{"compound": "bare Ru(0001)", "system": "band of the antisymmetric deformation of CH3 bonded to N (mixed with the umbrella of CH3 bonded to N; the higher in wavenumber of 2 such; 2 modes per cell) at the reacting site before the step NMe2* + H* → HNMe2 (earlier: HNMe2 dissociates at a bond to H), 1.0 nm² cell", "method": "r2SCAN+rVV10", "remark": "not checked against measurements", "infrared intensity (per cell, field normal to the surface) [km/mol]": 4.5}
{"compound": "Zn2SnO4 (P4122) doped to 3.1×10²¹ cm⁻³ with Al on the Zn sublattice (12.5% of sites)", "system": "neutral dopant in a periodic supercell, site coordinated by 6 O, undoped r2SCAN lattice parameters, without SOC", "method": "DFT (r2SCAN)", "remark": "not checked against measurements", "number of free electrons per dopant": 1}
{"compound": "interstitial hydrogen near the interface of SiO2 with Si0.5Ge0.5(001) pseudomorphically strained to Si", "system": "0.6 Å into the amorphous SiO2 from interface 1, bonded to 2 Si at charge +1, bonded to 1 Si at charge -1, Fermi level at the VBM of Si0.5Ge0.5, against H2 molecules", "method": "hybrid DFT (HSE06)", "remark": "one site in one model; its rebonding leaves an atom further out short of a bond; not checked against measurements", "formation energy (charge 0) [eV]": 1.38, "formation energy (charge -1) [eV]": 1.47}
{"compound": "amorphous Ga-Zn-O with Ga:Zn = 5:1", "system": "H atom (of a hydroxyl; nearest O at 0.973 and 2.10 Å; its O has Ga at 1.90 Å (which has 4 O), Ga at 1.91 Å (4 O)) at an O vacancy holding two H (charge +2; as one H on metal and a hydroxyl; the missing O was bonded to 2 Ga and 1 Zn; nearest metals Ga at 1.8 Å, Ga at 2.1 Å, Zn at 2.5 Å, Ga at 2.9 Å and Ga at 3.1 Å)", "method": "DFT (r2SCAN)", "remark": "such values missed their lab check, which had only other elements; a learned potential made the glass", "quadrupole coupling C_Q of ²H [MHz]": 0.273, "field-gradient asymmetry η": 0.09}
{"compound": "α-AlF3(01-12) at its sixfold site", "system": "reaction Al* + F* + Hacac(g) → Al(acac)* + HF(g) at a top Al atom (originally bonded to 6 F), 1.92 nm² cell", "method": "r2SCAN+rVV10", "remark": "not checked against measurements", "reaction energy of the ligand's uptake [eV]": -1.25}
{"compound": "4H-silicon carbide", "system": "C-on-Si antisite neighboring a substitutional Mg impurity at the Si site, kk configuration on Si sites, total magnetic moment 1 μ_B for q = -1 and 0 μ_B for q = -2", "method": "DFT (r2SCAN)", "remark": "such barriers missed their lab check, and real ones can be far lower", "classical capture barrier from the configuration-coordinate curves (electron capture at charge -1) [eV]": 0.55, "Marcus capture barrier (electron capture at charge -1) [eV]": 0.75}
{"compound": "alpha-quartz silicon dioxide", "space_group": "P3221, #154", "system": "substitutional Mg impurity at the Si site neighboring a K interstitial, charge 0, spin 1/2, about C1 symmetry, nucleus: K with 9 O at 2.43 to 3.07 Å and 1 Mg at 2.78 Å, part of the defect, 4.28 Å from the atom with the most spin", "method": "PBEsol on HSE06 geometries", "remark": "HSE06, which gave the structure, may spread the hole too far", "quadrupole coupling eQVzz/h of ³⁹K [MHz]": -2.82, "net spin on the atom (in its Voronoi cell) [electrons]": 0.007}
{"compound": "gaseous i-C4H10", "system": "name: isobutane", "method": "G0W0@ωB97X-D3(BJ)//ωB97X-D3(BJ)", "binding energy of occupied level 7 (counted from the highest, with levels of like energy grouped) [eV]": 18.9}
{"compound": "polar orthorhombic (Pca21) HfO2 with La on 6.25% of the cation sites and Ta on 6.25% of the cation sites", "system": "(001)-oriented film at -2% epitaxial strain, biaxial, one Hf28La2Ta2O64 special quasirandom structure, uniform switching through the t-phase", "method": "r2SCAN+rVV10", "remark": "this method missed its lab check; real films switch at far lower fields", "intrinsic coercive field from the path's steepest slope (forward) [MV/cm]": 16.0, "intrinsic coercive field from the path's steepest slope (backward) [MV/cm]": 15.9}
{"compound": "reaction SiH3CH3* → CH3* + SiH3* on Si-terminated MnP-type RhSi(011) (axes b < a < c) precovered with 20.2 Rh per nm²", "system": "simulation cell of 1.58 nm² in the surface plane", "method": "harmonic transition-state theory on RPBE//rev-vdW-DF2", "remark": "the path may rise further; only an estimate, as no saddle converged; further bonds break past the saddle", "log10 of the backward rate constant in s⁻¹ (300 °C, per site at unit coverages)": -0.9, "log10 of the reaction probability per collision from the gas (300 °C)": 0.0}
{"compound": "orthorhombic MgZnO2 (Pmc2₁) doped with In at 3.12% of the Mg sites, i.e. 6.6×10²⁰ In per cm³", "system": "ordered alloy, neutral dopants in a periodic supercell, undoped r2SCAN lattice parameters, without SOC", "method": "TASK on r2SCAN geometries", "remark": "not checked against measurements", "dopant scattering potential for electrons (rms matrix element times cell volume, between states 0.56 Å⁻¹ apart and 0.78 eV from the band edge) [eV Å³]": 340}
{"compound": "reaction Hf(N(CH3)2)4(NH)* → Hf(HN(CH3)2)(N(CH3)2)3N* on Hf/N-terminated HfN(100)", "method": "optB88-vdW//rev-vdW-DF2", "remark": "this method puts whole depositions too far uphill", "reaction energy (each species adsorbed separately) [eV]": 0.75}
{"compound": "aqueous H2SO5 oxidation of the Si-C bond in a Si(OH)F2-CH3 cluster representing low-k SiCOH", "system": "+3 explicit H2O, [preassociated etchant] = 1 M, stepwise oxidation", "method": "ωB97M-V/C-PCM//B3LYP-D4", "remark": "this method missed its lab check", "Gibbs energy of the reactant complex relative to the separated reactants (25 °C) [kJ/mol]": 16.9, "Gibbs energy of the first transition state relative to the separated reactants (Si-O forms and 2 H transfers, 25 °C) [kJ/mol]": 59.9, "Gibbs energy of the intermediate relative to the separated reactants (adduct, 25 °C) [kJ/mol]": 63.8, "Gibbs energy of the product complex relative to the separated reactants (25 °C) [kJ/mol]": -317.1}
{"compound": "SiCl4 adsorbed on Ru/Si-terminated CsCl-type RuSi(110) precovered with 16.5 Ru per nm²", "system": "0.97 nm² cell", "method": "rev-vdW-DF2", "remark": "this method missed its lab check on clean surfaces; the program warned about an electronic state", "adsorption energy (negative if bound) [eV]": -0.69}
{"compound": "carbon (C)", "space_group": "Fd-3m, #227", "system": "substitutional Ge atom neighboring a substitutional Mg atom, charge +1, spin 1/2, about Cs symmetry, nucleus: C with 3 C at 1.47 to 1.64 Å, 1 Mg at 1.83 Å and 1 Ge at 2.35 Å, 3.01 Å from the atom with the most spin, mean of 2 alike", "method": "hybrid DFT (HSE06)", "isotropic ¹³C hyperfine coupling a [MHz]": 9.21, "axial ¹³C hyperfine coupling b (A∥ = a + 2b) [MHz]": 6.68, "net spin on the atom (in its Voronoi cell) [electrons]": 0.052, "net s spin on the atom (in its PAW sphere) [electrons]": 0.003, "net p spin on the atom (in its PAW sphere) [electrons]": 0.034}
{"compound": "HZO (HfZrO4)", "space_group": "P21, #4", "system": "substitutional Rh impurity at the Hf site, ordered alloy", "method": "r2SCAN with HSE06 band edges", "remark": "less sure for a partly filled d or f shell; the host's gap may be too narrow", "transition level above valence band (+2/+1) [eV]": 0.80, "transition level below conduction band (+2/+1) [eV]": 4.91, "transition level above valence band (+1/0) [eV]": 1.37, "transition level below conduction band (+1/0) [eV]": 4.33, "transition level above valence band (0/-1) [eV]": 2.07, "transition level below conduction band (0/-1) [eV]": 3.64}